Q: What does r2SCAN give for ordered SnS0.2Se1.8 (space group #156) (remark: doubtful: it includes the strain energy of another functional's geometry)?
A: The formation energy per atom is -0.43 eV atom⁻¹.